P at the Σ5(001) twist GB in fcc Rh, interstitial, 2.77 solute atoms/nm²
functional: DFT (r2SCAN)
remark: the solute changed the boundary's structure
shortest P–Rh interatomic distance: 2.31 Å
net atomic charge of the P solute from Bader analysis: 0.15 e
solute-induced expansion normal to the boundary (relative to the clean boundary): 0.21 Å